First-principles data

When the etch step Cl(g) → Cl (on the site's own Si), with the surface's Si-Si (the named bond) parted (the first reaction of Cl• near the Si-Si back bond of (*Si)2SiCl2; once the site has reacted with 1 HCl) on Si(111) covered by 1 ML H (one per top Si atom) (1.15 nm² supercell) is calculated with rev-vdW-DF2//r2SCAN+rVV10 (remark: r2SCAN+rVV10 missed its lab check on barriers; a barrierless path may exist; another bond may react more easily; its electronic state is in doubt; semilocal DFT tends to lower or remove radicals' barriers; the etchant has already bound at the start; the path was followed in a higher electronic state; the saddle covers only part of the step; the saddle may be that of another motion), the barrier height for the reverse reaction is 0.43 eV.
We ran r2SCAN+rVV10 on the etch step *Ti + *NH2 + HF(g) → *Ti-F + NH3(g) (HF turning NH2 into NH3; once the site has reacted with 2 HF) on adsorbate-free TiN(100) (1.16 nm² supercell) (remark: not checked against measurements; a barrierless path may exist; a higher saddle may lie on the way; its electronic state is in doubt; the saddle covers only a later part of the step; the saddle covers only part of the step) and found that its reverse barrier height referenced to the adsorbed products is 0.47 eV.
We ran HSE06-D3(BJ)//r2SCAN+rVV10 with a CCSD(T) cluster correction on the reaction Ge2H6(g) → GeH3* + GeH3* (dissociative adsorption) at two bonded surface atoms (bare Ge and bare Ge) on otherwise H-covered Si(110) (1.25 nm² cell) (remark: r2SCAN+rVV10 missed its lab check on barriers; other bonds change too; the product isn't quite the equation's) and found that its reverse activation barrier E_a(rev) is 1.09 eV.
When oxygen vacancy near the a-SiO₂/a-InGaZnO₄ interface (3.1 Å into the amorphous InGaZnO4 from interface 2, total charge 0, reaction: the O vacancy + H2 → 2 H on its cations) is calculated with r2SCAN (remark: one path at one site in one model; an end point may not be fully relaxed; more than one step, with one saddle converged; the path dips below its end; not checked against measurements), the backward barrier is 1.03 eV.
We ran r2SCAN on a •Si≡Si_3 centre near the interface of Si(001)/SiO₂/HfO₂ (0.6 Å into the Si from interface 4, the lower (001) face of Si against SiO2, total charge 0, reaction: Si• + H2 → Si-H + H) (remark: one path at one site in one model; the released atom ends up bonded, not free; an end point may not be fully relaxed; more than one step, with one saddle converged; the path dips below its end; the same calculation in HSE06 missed its lab check) and found that its backward barrier is 0.68 eV.
We ran r2SCAN+rVV10 on the etch step (*O)3Si(OH) + HCl(g) + H2O(g) → (*O)3SiCl + H2O(g) + H2O(g) (HCl replacing OH, with H2O as the proton's relay) on amorphous SiO2 with 4.1 OH per nm² (at a site where one Si atom starts bonded to O at 1.59, O at 1.61, O at 1.64, O at 1.65 Å, 1.45 nm² cell) (remark: this method missed its lab check on barriers; a higher saddle may lie on the way; one patch of a glass that a learned potential made; one site of one small amorphous model; the saddle covers only a later part of the step; the saddle covers only part of the step; the surface is metastable, as it has a lower form) and found that its reverse barrier height referenced to the adsorbed products is 0.19 eV.
We ran RPBE//r2SCAN+rVV10 on the etch step (*N)2(*NH)Si(NH2) + HF(g) → (*N)2SiF(NH2)···*NH2 (HF adding across the Si-N back bond (to *NH), with a neighbouring group of the surface as the proton's relay) on amorphous Si3N4 with 4.3 NH2 and 4.3 NH per nm² (at the Si that starts bonded to N at 1.71, N at 1.71, N at 1.81 and N at 1.85 Å, 1.16 nm² cell) (remark: r2SCAN+rVV10 missed its lab check on barriers; a higher saddle may lie on the way; its edge-sharing tetrahedra may be unusually reactive; one patch of a glass that a learned potential made; one site of one small amorphous model; other bonds change too; the saddle covers only a later part of the step; the saddle covers only part of the step; the surface is metastable, as it has a lower form) and found that its backward barrier is 3.70 eV.
When an O dangling bond (backed by one Si) near the interface of SiO2 on the polar faces of 4H-SiC (3.3 Å into the amorphous SiO2 from interface 1, the Si face, (0001), of 4H-SiC against SiO2, total charge 0, reaction: O-H → bare O + H on a nearby anion) is calculated with HISS (remark: one path at one site in one model; the products have a lower arrangement; not checked against measurements), the backward barrier is 0.06 eV and the ΔE = E_final − E_initial is 2.73 eV.